Calculated properties

1. potassium sodium tantalum oxide KNaTa2O6 [Amm2]: MACE-MPA-0 (machine-learned potential) (remark: without LO-TO splitting) highest phonon wavenumber at q = 0 (without LO–TO splitting) 857 1/cm
2. Ta3NbMo4 [P4/mmm]: rSCAN (remark: doubtful: it includes the strain energy of another functional's geometry) formation energy per atom -0.17 eV/atom
3. intermetallic VCuCd2 [P4/mmm], constrained to the VCuGa2 lattice: r²SCAN DOS near E_F (about ±0.2 eV) 0.448 states/eV per atom, Fermi velocity averaged over the Fermi surface 3.780 10⁵ m/s, DOS spin polarization near E_F -63.70 %, max. atomic spin moment m_s 1.844 μB
4. Ta2VSnSe8 [P3m1]: rev-vdW-DF2 magnetization M 0.09 Bohr magnetons per atom